DFT results

Q: What does DFT-r2SCAN give for YRu2GeSi (I4mm) (+1% biaxial strain in the (001) plane)?
A: The lattice parameter a is 4.240 Å, the lattice constant c is 9.604 Å, the ρ_calc is 7.536 g/cc, the mean nearest-neighbor separation is 2.537 Å, the shortest Si nearest-neighbour distance is 2.359 Å and the maximum distance from Si to its first-shell neighbors is 2.557 Å.

Q: What does DFT-HSE06 give for BaZrAs2O8 (C2/m)?
A: The As–neighbour distance averaged over the 4 closest atoms is 1.679 Å.

Task: estimate the DFT-HSE06 result for rhombohedral Sr2KO6I (R-3) ((11-20) biaxial strain, ε_∥ = +1.5%, ε_⊥ = 0).
Answer: theoretical bandgap 4.51 eV

Q: What does DFT-HSE06 give for WAg2Ni (P4/mmm)?
A: The enthalpy of formation is 0.96 eV/atom.

Q: What does DFT-r2SCAN give for tetragonal Zn2Ag4La (I4/mmm)?
A: The density of electronic states g(E) within roughly 0.2 eV on either side of the Fermi level is 0.466 states/eV per atom.

Q: What does SCAN give for orthorhombic RuMgO4 (Pnc2) (-0.8% isotropic strain within the (001) plane)?
A: The density of electronic states g(E) within roughly 0.4 eV on either side of the Fermi level is 0.636 states/eV per atom.

Task: estimate the r²SCAN+D3(BJ) result for Rb2NaRhBr6 (P-3m1).
Answer: hole conductivity effective mass (directional harmonic mean) 3.068 m0

Q: What does PET-OMAD-S (machine-learned potential) give for In2Al5As6Bi (R3m)?
A: The enthalpy of formation is -0.27 eV/atom.

Task: estimate the PBE0-1/3 result for rhombohedral ordered In0.8Ga0.2P0.4Sb0.6 (R3m) (+0.8% isotropic strain within the (0001) plane).
Answer: V/N 29.8 Å3/atom

Task: estimate the PET-OMat-S (machine-learned potential) result for FeIr2Rh (I-4m2).
Answer: arithmetic mean of the Voigt and Reuss shear moduli 179.4 GPa, Hill-averaged Young's modulus 419.1 GPa, c11 363.8 GPa, c12 133.3 GPa, c13 124.4 GPa and c33 402.5 GPa

Task: estimate the DFT-r2SCAN result for orthorhombic NbInTlKTe4 (I222).
Answer: ρ_calc 5.404 g/cc, mean nearest-neighbor separation 2.928 Å, lattice parameter a 8.188 Å, lattice parameter b 8.371 Å, lattice constant c 8.621 Å and average K-site bond length (14 nearest neighbors) 3.959 Å

Task: estimate the BLYP result for trigonal YKSe2 (P-3m1).
Answer: V/N 31.2 Å3/atom

Q: What does DFT-r2SCAN give for tetragonal CaKCsH4 (I4mm)?
A: The static dielectric constant ε_0 is 12.0.

Q: What does r²SCAN+rVV10 give for tetragonal AlPt2Zr2Sb (I-42d) (remark: doubtful)?
A: The hole conductivity effective mass (directional harmonic mean) is 1.126 m0.

Task: estimate the DFT-HSE06 result for hexagonal Ag3Zn2Sr (P6/mmm) (in the SrMg2Ag3 lattice).
Answer: theoretical bandgap 0.00 eV

Task: estimate the DFT-r2SCAN result for Rb2CrF5 (P4/mmm).
Answer: total magnetic moment per atom 0.00 μB per atom

Task: estimate the DFT (LDA) result for SnWS4 (P2/m).
Answer: enthalpy of formation -0.55 eV/atom

Q: What does PET-MAD-S 1.6+D3(BJ) (machine-learned potential) give for Mg2Cd3S3Se2 (R3m) (remark: without LO-TO splitting)?
A: The highest phonon wavenumber at q = 0 (without LO–TO splitting) is 375 cm⁻¹.

Q: What does DFT-HSE06 give for Sr2PI (P-3m1) (on the lattice of Ba2PI)?
A: The theoretical minimum direct energy gap is 2.325 eV.

Task: estimate the DFT-r2SCAN result for tetragonal Pd4Nb (I4/m).
Answer: lattice parameter a 6.295 Å, lattice constant c 3.848 Å, ρ_calc 11.29 g/cc, mean nearest-neighbor separation 2.754 Å, shortest Nb nearest-neighbour distance 2.754 Å and maximum distance from Nb to its first-shell neighbors 2.825 Å

Q: What does DFT-PBEsol give for CuGaGe (F-43m)?
A: The bulk modulus B_0 is 94 GPa.

Q: What does DFT-PBEsol give for Zr4B2TeSe (P-6m2) (on the lattice of Zr4C2TeSe)?
A: The room-temperature resistivity is 37.0 uOhm cm.

Task: estimate the optB88-vdW result for tetragonal SnHf2 (I4/mmm).
Answer: enthalpy of formation -0.29 eV/atom

Q: What does DFT-PBEsol give for LiNbO3-type MgTiO3 (R3c) (-0.5% uniaxial strain along [0001])?
A: The minimum optical phonon frequency ω_min at the Γ point (imaginary modes negative) is 241.9 cm⁻¹, the mean phonon thermal conductivity κ_ph at a temperature of 300 K is 11.62 W m⁻¹ K⁻¹, the κ_lat ⊥ c at 300 K is 11.80 W m⁻¹ K⁻¹, the c-axis component of the lattice thermal conductivity tensor at 300 K is 11.27 W m⁻¹ K⁻¹ and the lattice thermal conductivity (κ_xx + κ_yy + κ_zz)/3 at 300 K with one isotope per element is 11.75 W m⁻¹ K⁻¹.
Measurements on unstrained MgTiO3 (R-3) find a thermal conductivity of 6.7 W/(m K) (ceramic, 298 K, 1.7% porosity) and a thermal conductivity of 7.53 W/(m K) (commercial dielectric ceramic grade).

Q: What does DFT-PBEsol give for trigonal Sn2AgPd2 (P-3m1)?
A: The room-temperature resistivity is 11.2 uOhm cm.

Q: What does PBEsol+DMFT give for BaSrNb2O6 (Fm-3m) (at 2.5 GPa)?
A: The largest screened d-shell local moment in the paramagnetic phase is 0.169 μ_B, the highest instantaneous on-site magnetic moment of the d electrons is 1.488 μ_B and the quasiparticle mass enhancement factor m*/m_b is 1.221.

Task: estimate the DFT (LDA) result for monoclinic YInSc2N4 (P2/m).
Answer: arithmetic mean of the Voigt and Reuss shear moduli 133.2 GPa, Hill-averaged Young's modulus 328.3 GPa, ν (Hill average) 0.232, longitudinal sound velocity v_l (polycrystalline) 7.925 km/s and transverse wave speed c_T in a polycrystalline solid 4.682 km/s

Q: What does DFT-PBEsol give for tetragonal Cu2PdSc2 (I4/mmm)?
A: The lattice parameter a is 3.287 Å, the lattice constant c is 14.55 Å, the ρ_calc is 6.833 g/cc and the mean nearest-neighbor separation is 2.669 Å.

Q: What does rVV10 give for alpha-divanadium pentoxide?
A: The enthalpy of formation is -2.44 eV/atom.
Measurements on V2O5 (Pmmn) find a formation enthalpy of -373 kcal/mol, or -2.311 eV/atom (298 K).

Q: What does DFT-PBEsol give for MnRu4Ga3 (R-3m) (remark: not the ground state)?
A: The transverse wave speed c_T in a polycrystalline solid is 3.253 km/s and the Debye temperature from elastic wave velocities is 458.0 K.

Q: What does DFT-HSE06 give for tetragonal V2Ba2Se2OF2 (I4/mmm) (+1.5% uniaxial strain parallel to [100]) (remark: not the ground state)?
A: The V/N is 19.6 Å3/atom.

Q: What does PET-MAD-S 1.6 (machine-learned potential) give for monoclinic ordered PbCdS1.5Te0.5 (Cm) (+1.6% uniaxial strain parallel to [010]) (remark: doubtful: the cells may differ in a second way, such as a distortion that only some of them made, so their differences needn't come from the stated change)?
A: The minimum optical phonon frequency ω_min at the Γ point (imaginary modes negative) is 32.48 cm⁻¹.